{"formula": "C16H13F6N5O", "sg": "P1, no. 1", "xc": "r2SCAN+SOC", "valence spin splitting [meV]": 0.00, "conduction spin splitting [meV]": 0.00}
{"formula": "rosenhahnite (Ca3Si3O8(OH)2)", "xc": "r2SCAN+SOC", "valence spin splitting [meV]": 0.00, "valence spin splitting coefficient α [eV Å]": 0.00, "conduction spin splitting [meV]": 0.00, "conduction spin splitting coefficient α [eV Å]": 0.00}
{"formula": "CdPdTeO6", "sg": "P-31c, no. 163", "xc": "r2SCAN+SOC", "valence spin splitting [meV]": 0.00, "valence spin splitting coefficient α [eV Å]": 0.00, "conduction spin splitting [meV]": 0.00, "conduction spin splitting coefficient α [eV Å]": 0.00}
{"formula": "Rb3Cd2Br3Cl4", "sg": "Immm, no. 71", "xc": "r2SCAN+SOC", "valence spin splitting [meV]": 0.00, "valence spin splitting coefficient α [eV Å]": 0.00, "conduction spin splitting [meV]": 0.00, "conduction spin splitting coefficient α [eV Å]": 0.00}
{"formula": "CaHAt", "sg": "P4/nmm, no. 129", "xc": "r2SCAN+SOC", "valence spin splitting [meV]": 0.00, "valence spin splitting coefficient α [eV Å]": 0.00, "conduction spin splitting [meV]": 0.00, "conduction spin splitting coefficient α [eV Å]": 0.00}
{"formula": "TlScGa2Br6", "sg": "R3, no. 146", "xc": "r2SCAN+SOC", "valence spin splitting [meV]": 0.00, "valence spin splitting coefficient α [eV Å]": 0.11, "conduction spin splitting [meV]": 21, "conduction spin splitting coefficient α [eV Å]": 0.21}
{"formula": "CaO2 (calcium peroxide)", "sg": "Immm, no. 71", "xc": "r2SCAN+SOC", "valence spin splitting [meV]": 0.00, "valence spin splitting coefficient α [eV Å]": 0.00, "conduction spin splitting [meV]": 0.00, "conduction spin splitting coefficient α [eV Å]": 0.00}
{"formula": "SrCaCdF6", "sg": "P-31c, no. 163", "xc": "r2SCAN+SOC", "valence spin splitting [meV]": 0.00, "valence spin splitting coefficient α [eV Å]": 0.00, "conduction spin splitting [meV]": 0.00, "conduction spin splitting coefficient α [eV Å]": 0.00}
{"formula": "MgBr2·H2O", "sg": "Pnma, no. 62", "xc": "r2SCAN+SOC", "valence spin splitting [meV]": 0.00, "valence spin splitting coefficient α [eV Å]": 0.00, "conduction spin splitting [meV]": 0.00, "conduction spin splitting coefficient α [eV Å]": 0.00}
{"formula": "SrZn(SeO4)2", "sg": "R-3", "xc": "r2SCAN+SOC", "valence spin splitting [meV]": 0.00, "valence spin splitting coefficient α [eV Å]": 0.00, "conduction spin splitting [meV]": 0.00, "conduction spin splitting coefficient α [eV Å]": 0.00}
{"formula": "LuNb3(PO4)6", "sg": "R3, no. 146", "xc": "r2SCAN+SOC", "valence spin splitting [meV]": 5, "conduction spin splitting [meV]": 24}
{"formula": "InB3O6", "sg": "Ibam", "xc": "r2SCAN+SOC", "valence spin splitting [meV]": 0.00, "valence spin splitting coefficient α [eV Å]": 0.00, "conduction spin splitting [meV]": 0.00, "conduction spin splitting coefficient α [eV Å]": 0.00}
{"formula": "C14H12CaN2O10", "sg": "P-1, no. 2", "xc": "r2SCAN+SOC", "valence spin splitting [meV]": 0.00, "valence spin splitting coefficient α [eV Å]": 0.00, "conduction spin splitting [meV]": 0.00, "conduction spin splitting coefficient α [eV Å]": 0.00}
{"formula": "ThVO4F", "sg": "C2/m, no. 12", "xc": "r2SCAN+SOC", "valence spin splitting [meV]": 0.00, "valence spin splitting coefficient α [eV Å]": 0.00, "conduction spin splitting [meV]": 0.00, "conduction spin splitting coefficient α [eV Å]": 0.00}
{"formula": "Na4Ba3P4", "sg": "Immm", "xc": "r2SCAN+SOC", "valence spin splitting [meV]": 0.00, "valence spin splitting coefficient α [eV Å]": 0.00, "conduction spin splitting [meV]": 0.00, "conduction spin splitting coefficient α [eV Å]": 0.00}
{"formula": "ordered Mg0.75Zn0.25O", "sg": "Pm-3m, no. 221", "xc": "r2SCAN+SOC", "valence spin splitting [meV]": 0.00, "valence spin splitting coefficient α [eV Å]": 0.00, "conduction spin splitting [meV]": 0.00, "conduction spin splitting coefficient α [eV Å]": 0.00}
{"formula": "C17H14FeO3", "sg": "P-1, no. 2", "xc": "r2SCAN+SOC", "valence spin splitting [meV]": 0.00, "valence spin splitting coefficient α [eV Å]": 0.00, "conduction spin splitting [meV]": 0.00, "conduction spin splitting coefficient α [eV Å]": 0.00}
{"formula": "NaHg2GaF8", "sg": "P2/m, no. 10", "xc": "r2SCAN+SOC", "valence spin splitting [meV]": 0.00, "valence spin splitting coefficient α [eV Å]": 0.00, "conduction spin splitting [meV]": 0.00, "conduction spin splitting coefficient α [eV Å]": 0.00}
{"formula": "C14H18Cl2HgN2", "sg": "P-4b2, no. 117", "xc": "r2SCAN+SOC", "valence spin splitting [meV]": 0.00, "conduction spin splitting [meV]": 0.00}
{"formula": "Rb3TcN3", "sg": "P2_1/c, no. 14", "xc": "r2SCAN+SOC", "valence spin splitting [meV]": 0.00, "valence spin splitting coefficient α [eV Å]": 0.00, "conduction spin splitting [meV]": 0.00, "conduction spin splitting coefficient α [eV Å]": 0.00}
{"formula": "Fr3GeS3", "sg": "C2/m, no. 12", "xc": "r2SCAN+SOC", "valence spin splitting [meV]": 0.00, "valence spin splitting coefficient α [eV Å]": 0.00, "conduction spin splitting [meV]": 0.00, "conduction spin splitting coefficient α [eV Å]": 0.00}
{"formula": "CaPbLa2O6", "sg": "R3", "xc": "r2SCAN+SOC", "valence spin splitting [meV]": 0.00, "valence spin splitting coefficient α [eV Å]": 0.06, "conduction spin splitting [meV]": 0.00}
{"formula": "AlS (aluminum monosulfide)", "sg": "P6_3/mmc, no. 194", "xc": "r2SCAN+SOC", "valence spin splitting [meV]": 0.00, "valence spin splitting coefficient α [eV Å]": 0.00, "conduction spin splitting [meV]": 0.00, "conduction spin splitting coefficient α [eV Å]": 0.00}
{"formula": "Fr4NaCl5", "sg": "R-3m, no. 166", "xc": "r2SCAN+SOC", "valence spin splitting [meV]": 0.00, "valence spin splitting coefficient α [eV Å]": 0.00, "conduction spin splitting [meV]": 0.00, "conduction spin splitting coefficient α [eV Å]": 0.00}